Calculated properties

Within r2SCAN+rVV10, the reaction N2H4 → NHNH2* + H* (dissociative adsorption) on clean, OH-free siloxane surface of α-quartz SiO<sub>2</sub>(0001) (slab area 1.44 nm² per cell) (remark: one edge is a state of the slab's back) is found to have a vacuum-referenced highest occupied level of the unreacted slab of -8.78 eV and a lowest unoccupied energy level of the starting slab with respect to vacuum of -2.26 eV.